First-principles data

With SCAN, we obtain for barium iron tantalate [P4/mmm, no. 123] (remark: not the ground state) an electronic DOS in a window of about ±0.2 eV centered on the Fermi energy of 0.148 states/eV per atom, a spin polarisation near the Fermi level of -69.59 % and a maximum spin magnetic moment on a single atom of 3.955 Bohr magnetons.

With rVV10, we obtain for SSeSn [R3m, no. 160] an electronic DOS in a window of about ±0.2 eV centered on the Fermi energy of 0.334 states/eV per atom and a mean carrier speed at the Fermi energy of 5.659 10⁵ m/s.

Calculations on Ti3Co3Ge2Si [P-6] (-1% biaxial strain in the (0001) plane) with r2SCAN yield an electronic DOS in a window of about ±0.2 eV centered on the Fermi energy of 0.656 states/eV per atom, a strain energy Es of 2.578 meV/atom and a ⟨σ∥⟩ (tension positive) of -3.115 GPa.

Calculations on Co4HfSi4Zr [C2/m, no. 12] (+1.5% biaxial strain in the (100) plane) with r2SCAN yield an electronic DOS in a window of about ±0.2 eV centered on the Fermi energy of 0.535 states/eV per atom.

Calculations on Al2Zn [P-3m1, no. 164] (-1% biaxial strain in the (0001) plane) with WC yield an electronic DOS in a window of about ±0.2 eV centered on the Fermi energy of 0.354 states/eV per atom and a mean carrier speed at the Fermi energy of 12.69 10⁵ m/s.

Calculations on GdTlZn [P63/mmc, no. 194] (+1.6% biaxial strain in the (0001) plane) with r2SCAN (remark: doubtful) yield an electronic DOS in a window of about ±0.2 eV centered on the Fermi energy of 0.367 states/eV per atom and a spin polarisation near the Fermi level of -4.26 %.

Calculations on ordered Zr0.4Ti0.6N [R-3m, no. 166] (at 1.5 GPa) with PBEsol yield an electronic DOS in a window of about ±0.2 eV centered on the Fermi energy of 0.388 states/eV per atom.

Calculations on a sheet of AuC12 with PBEsol yield an electronic DOS in a window of about ±0.2 eV centered on the Fermi energy of 0.097 states/eV per atom.